Computed values

Task: estimate the HSE06@PBE result for SnZn2GeO6 in R3 (+2% biaxial (0001) strain at constant perpendicular cell length).
Answer: computed E_gap 3.0 eV

Q: What does TPSS give for NbTi4C2N3 in R3m?
A: The computed E_gap is 0.0 eV.

Experiment gives unstrained Sc2Se3 (Fddd) a band gap of 2.13 eV.
Q: What does revTPSS give for scandium(III) selenide (Sc2Se3) in Pnma (-1% (100) biaxial strain)?
A: The computed E_gap is 0.3 eV.

Task: estimate the DFT (PBEsol) result for NbHfO4 in P-4m2 (uniaxially strained by +1.5% along [100]).
Answer: computed E_gap 0.0 eV

Q: What does PBEsol0 give for CuGaW2O8 in P2?
A: The computed E_gap is 2.1 eV.

Q: What does LAK give for Ge3Ta5C5Sn3 in P3m1 (8 GPa)?
A: The computed E_gap is 0.0 eV.

Measurements on unstrained SiC (phase not stated) find a band gap of 3.2 eV.
Q: What does DFT (PBEsol) give for 51R-silicon carbide (+0.5% (0001) biaxial strain)?
A: The computed E_gap is 1.9 eV.

Task: estimate the DFT (r2SCAN) result for TaPb2BiO6 in Pmm2.
Answer: computed E_gap 1.7 eV